[r2SCAN+rVV10] AlMe2(OiPr) adsorbed on bare bixbyite In2O3(111), coverage 0.56 per nm², intact (remark: at best metastable, as a reacted form is lower in r2SCAN+rVV10): shortest adsorbate–surface O–In distance = 2.20 Å, shortest adsorbate–surface Al–O distance = 1.81 Å, largest-magnitude change in Al-O bond length on adsorption (signed) = 0.177 Å, largest-magnitude change in Al-C bond length on adsorption (signed) = 0.024 Å, largest-magnitude change in C-H bond length on adsorption (signed) = 0.011 Å